Calculated properties

| formula | symmetry | theory | remark | formation energy [eV per atom] |
|---|---|---|---|---|
| hexagonal Zr$_3$PtNiAgAl$_3$ | P-62c | r2SCAN-L | doubtful: it includes the strain energy of another functional's geometry | -0.64 |
| rhombohedral CsIF$_6$ | R-3m | DFT (LDA) | - | -2.19 |
| orthorhombic Pd$_2$InSn | Pmmm | PET-MAD-S 1.6 (machine-learned potential) | - | -0.33 |
| monoclinic La$_4$Al$_3$In | C2/m | PET-OMAD-S (machine-learned potential) | - | -0.46 |
| trigonal ZrSnPtS$_6$ | P3m1 | r2SCAN+D3(BJ) | - | -0.98 |
| trigonal In$_2$AgAu$_3$Sn$_3$ | P3m1 | DFT-HSE06 | - | -0.16 |
| orthorhombic PdPtB | Fdd2 | PET-MAD-S 1.6 (machine-learned potential) | - | -0.31 |
| orthorhombic BaAg$_2$SiS$_3$Se | Cmc2$_1$ | DFT-HSE06 | - | -1.01 |